Simulation summary

1. CoAl6 (Cmcm): DFT (r2SCAN) E_f -0.16 eV/atom
2. Sr3Ga2O6 (R3c): r²SCAN+U E_f -2.73 eV/atom
3. BaSr2RhO5 (Immm): DFT (r2SCAN) E_f -2.38 eV/atom
4. PdAu (I41/amd): DFT (r2SCAN) E_f -0.11 eV/atom
5. MnCo7 (Im-3m): DFT (r2SCAN) E_f -0.07 eV/atom
6. Cu3AsSeS3 (Cm): DFT (r2SCAN) E_f -0.26 eV/atom
7. Pd17Se15 (Pm-3m), no spin: DFT (r2SCAN) E_f -0.38 eV/atom
8. rock-salt BaO: DFT (r2SCAN) E_f -2.76 eV/atom [measured: formation enthalpy -553.5 kJ/mol]
9. CuSi31B16P16 (C2): DFT (r2SCAN) E_f -0.16 eV/atom
10. CaCo2AsN (Cmcm): r²SCAN+rVV10 E_f -0.61 eV/atom
11. Hg15Cd16RuO16Se16 (P1): DFT (r2SCAN) E_f -0.62 eV/atom
12. Hf2Ti2N3 (C2/m): DFT (PBEsol) E_f -1.74 eV/atom
13. Tl2SnCl4F2 (C2/m): HSE06+D3 E_f -1.61 eV/atom
14. CsTbW2O8 (C2/c): DFT (r2SCAN) E_f -2.76 eV/atom
15. CsV3O8 (P21/m): DFT (r2SCAN) E_f -2.55 eV/atom
16. RbYTe2 (R-3m): r²SCAN+rVV10 E_f -1.66 eV/atom
17. ZnHfO3 (R-3c): PBE0 E_f -2.73 eV/atom
18. LaAu3Zn2 (Cmcm): DFT (r2SCAN) E_f -0.59 eV/atom
19. Cs3Ag3Bi2 (R-3m): DFT (r2SCAN) E_f -0.34 eV/atom
20. TmPt3Si2 (Imma): DFT (r2SCAN) E_f -0.92 eV/atom
21. Sr23ScHf4O32 (Cmmm): r²SCAN0 E_f -3.16 eV/atom
22. La5IrSb2 (Pnma): DFT (r2SCAN) E_f -1.09 eV/atom
23. Nb4Ga2C (F-43m): DFT (r2SCAN) E_f -0.49 eV/atom
24. AgIn2I3 (Pnma): DFT (r2SCAN) E_f -0.45 eV/atom